Simulation summary

When Pb incorporated on the Ag sublattice ($\mathrm{Pb_{Ag}}$) (site 3 of 4) in Ag$_7$Al [Pmmm] (1 of 28 replaced) is calculated with TM, the density of states within about 0.4 eV of the Fermi level is 0.287 states/eV per atom.
We ran WC on the (100) facet of Pd$_2$Au$_3$In$_8$ [Cmmm] (9.2 Å thick film) and found that its calculated band gap is 0.0 eV.
We ran GGA-PBEsol on a neutral vacant Zn site ($\mathrm{Va_{Zn}}$) (site 8 of 8) in Zn$_8$S$_3$Se$_4$Te [Pm] (32-atom host supercell, chemical potentials taken from the elemental phases) (remark: doubtful) and found that its formation energy is 2.6 eV.
We ran LDA on the (010) surface of MgSiPAs [Cc] (8.3 Å film) and found that its ionization energy is 5.3 eV.
When In incorporated on the Ag sublattice ($\mathrm{In_{Ag}}$) (6-fold site) in Ca$_3$Ag$_8$ [Im$\bar{3}$m] (1 of 32 replaced) is calculated with GGA-PBEsol, the substitution energy is -0.2 eV.
We ran MACE-MPA-0 (machine-learned potential) on a neutral vacant Zr site ($\mathrm{Va_{Zr}}$) (17-fold site) in Zr$_5$Sn$_3$S [P6$_3$/mcm] (36-atom host supercell, chemical potentials taken from the elemental phases) and found that its formation energy is 2.2 eV.
When Ag$_2$In [Cmcm] is calculated with r²SCAN, the lattice constant a is 8.961 Å, the lattice constant b is 5.254 Å, the lattice constant c is 4.822 Å, the density is 9.671 g/cm³, the mean distance to the nearest neighbour is 2.930 Å and the shortest distance between two atoms is 2.920 Å.
When neutral antisite Mg on the Ni sublattice ($\mathrm{Mg_{Ni}}$) in MgTiNi [P4/nmm] (calculated in a cell of 24 atoms) is calculated with r²SCAN, the mean outward shift of the defect site's first shell of neighbours is 0.075 Å and the largest shift of a host atom is 0.155 Å.
We ran OFR2 on P incorporated on the As sublattice ($\mathrm{P_{As}}$) in RuPdAs [F$\bar{4}$3m] (1 of 16 replaced) and found that its density of states within about 0.4 eV of the Fermi level is 0.502 states/eV per atom.
When In substituting for Mg in MgSnSb2 [I-42d] (1 in 10) is calculated with r²SCAN (remark: doubtful), the substitution energy is 0.8 eV.
We ran r²SCAN on the (001) facet of GdAg$_2$ [I4/mmm] (13.9 Å thick film) and found that its density of states within about 0.2 eV of the Fermi level is 0.563 states/eV per atom, its spin polarisation near the Fermi level is 40.31 % and its largest spin moment on one atom is 7.247 μB.
We ran GGA-PBEsol on Ta incorporated on the Nb sublattice ($\mathrm{Ta_{Nb}}$) (site 3 of 5) in Nb$_{14}$VSn [P4/mmm] (1 of 28 replaced) and found that its density of states within about 0.4 eV of the Fermi level is 1.141 states/eV per atom.
We ran PBEsol+SOC on a slab cut parallel to the (001) plane of NdTeCl (film thickness ~8 Å) and found that its largest spin moment on one atom is 2.994 μB and its largest orbital moment on one atom, in size is 1.938 μB.
We ran r²SCAN on the (010) surface of PdAg4Sn [C2/m] (6.4 Å film) and found that its surface energy is 0.9 J/m2.
We ran MACE-MPA-0 (machine-learned potential) on the (110) facet of YB$_6$ [Pm$\bar{3}$m] (5.8 Å thick film) and found that its surface energy is 2.2 J/m2.
We ran r²SCAN on a neutral vacant Hf site ($\mathrm{Va_{Hf}}$) in HfZrCSb [P$\bar{3}$m1] (calculated in a cell of 32 atoms) and found that its density of states within about 0.4 eV of the Fermi level is 0.452 states/eV per atom.
When Y2V2O7 [C2/m] is calculated with r²SCAN, the largest spin moment on one atom is 0.830 μB.
We ran HISS on TaWCN [P-6m2] and found that its density of states within about 0.2 eV of the Fermi level is 0.078 states/eV per atom.
When HfTiSe$_4$ [Imma] is calculated with r²SCAN, the calculated band gap is 0.0 eV.
When a neutral Se vacancy (next to 3 Mn and 1 V) in VMn2Se3 [Pm] (24-atom cell, from the pure elements) is calculated with rVV10, the formation energy is 2.7 eV.
When Sr4PSbICl [P2/m] is calculated with DSH, the calculated band gap is 2.2 eV.
When LaRhNiSi$_2$ [P4/nmm] is calculated with GGA-PBEsol, the volume is 16 Å³/atom.
We ran GGA-PBEsol on PbAt$_2$ [P6$_3$mc] (remark: doubtful: it includes the strain energy of another functional's geometry) and found that its formation energy is -0.7 eV/atom.
When a neutral barium vacancy in barium hexafluorostannate [Fm-3m] (32-atom cell) is calculated with r²SCAN, the mean outward shift of the defect site's first shell of neighbours is 0.007 Å and the largest shift of a host atom is 0.007 Å.
When the (11$\bar{2}$0) facet of Bi$_2$AsSe [R$\bar{3}$m] (10.2 Å thick film) is calculated with r²SCAN, the calculated band gap is 0.0 eV.
We ran r²SCAN on Ag incorporated on the Zn sublattice ($\mathrm{Ag_{Zn}}$) in Ni$_6$Zn$_2$C [Fm$\bar{3}$m] (1 of 8 replaced) (remark: doubtful) and found that its density of states within about 0.4 eV of the Fermi level is 0.591 states/eV per atom.
We ran r²SCAN on the (11$\bar{2}$0) facet of ScPo [P6$_3$/mmc] (6.0 Å thick film) and found that its calculated band gap is 0.0 eV.
We ran GGA-PBEsol on In3Bi3S8 [R-3m] and found that its density of states within about 0.4 eV of the Fermi level is 0.235 states/eV per atom.
When the (110) facet of MgSc$_5$Ni$_4$ [P4/mmm] (4.5 Å thick film) is calculated with GGA-PBEsol, the calculated band gap is 0.0 eV.
When a neutral B interstitial defect ($\mathrm{B_{i}}$) in SrPt$_4$Ga$_2$ [P4$_2$/mnm] (28-atom host supercell, chemical potentials taken from the elemental phases) is calculated with PET-OMAD-S (machine-learned potential), the formation energy is 0.8 eV.
We ran HSE on Ru incorporated on the Mn sublattice ($\mathrm{Ru_{Mn}}$) in Ba$_2$CaMnO$_6$ [Fm$\bar{3}$m] (1 of 4 replaced) and found that its net spin moment of the cell is 5 μB and its largest spin moment on one atom is 2.528 μB.
When a neutral vacant Ge site ($\mathrm{Va_{Ge}}$) (5-fold site) in Fe$_2$Ge$_3$ [P$\bar{4}$c2] (40-atom supercell, Ge-rich conditions) is calculated with GGA-PBEsol, the formation energy is 3.1 eV.